Simulation summary

1. (100)-oriented Ti$_2$RuNiGe$_2$ surface in Pmn2$_1$, 5.7 Å film: HSE03 (remark: doubtful: it includes the strain energy of another functional's geometry) specific surface energy 2.1 J m⁻²
2. KCd2Zn2As3 in R-3m, (11-20) surface, 4.2 Å film: DFT-r2SCAN specific surface energy 0.4 J m⁻²